Calculated properties

Crystal & Space group & System & Theory & Remark & Surface energy [J/m2] \\
\hline
hexagonal FeGe & P6/mmm & (10-11) surface, 7.7 Å film & SevenNet-0 (machine-learned potential) & - & 1.53 \\
(101) Nb$_{2}$Co$_{2}$In surface & #127 & 7.0 Å thin film & HSE & doubtful: it includes the strain energy of another functional's geometry & 2.16 \\